Simulation summary

Task: estimate the PBEsol with spin-orbit coupling, self-consistent result for Ir2MnAl in R-3m.
Answer: self-consistent anisotropy constant K in PBEsol 9.96 MJ/m³ and self-consistent anisotropy energy per magnetic atom in PBEsol 3.407 meV